polar o-phase (Pca21) ZrO2 (010) film with 6 layers of metal ions and vacuum on both sides, polar axis ∥ c, biaxial strain ε = -3%, uncapped by r2SCAN+rVV10 (remark: not checked against measurements; it may have no barrier to the lower form; only metastable) → diagonal component of the surface stress tensor along the 4.93 Å cell edge (tension positive) 4.06 N/m, tension-positive surface stress at right angles to the cell's 4.93 Å side 5.98 N/m, shear surface stress along the 4.93 Å cell edge (absolute value) 0.76 N/m